Calculated properties

carbon (C) (Fd-3m, No. 227), complex of substitutional Mg and H in an interstitial position
functional: HSE06
complex binding energy for p-type limit, EF = Ev (positive = bound): 1.95 eV
complex binding energy for EF = Ev + Eg/2 (positive = bound): 3.70 eV
complex binding energy for n-type limit, EF = Ec (positive = bound): -0.06 eV
complex binding energy for neutral defects (positive = bound): 3.61 eV